Calculations on [Mo(cyclo-CCHCHCHCH)(CH2CHCH2)(CO)2] adsorbed on the (111) surface of molybdenum with rev-vdW-DF2 (remark: some starts fell apart, so it may be short-lived) yield a d_min(Mo_ads-Mo_surf) of 2.57 Å, a nearest surface Mo distance from adsorbate C of 2.13 Å, a nearest surface Mo distance from adsorbate O of 2.07 Å, a largest Mo-C bond length inside the adsorbate of 2.53 Å, a length of the longest C-C bond within the adsorbed species of 1.51 Å and a largest C-O bond length inside the adsorbate of 1.38 Å.

With rev-vdW-DF2, we obtain for Mo((CH3)3CN)2(N(CH3)2)N adsorbed on Mo/N-terminated β-Mo2N(001) (remark: the program warned about an electronic state) a d_min(Mo_ads-Mo_surf) of 2.73 Å, a nearest surface Mo distance from adsorbate N of 1.81 Å, a r(C–C) within the adsorbate of 1.54 Å, a largest Mo-N bond length inside the adsorbate of 2.27 Å and a C-N bond length of the adsorbed species of 1.46 Å.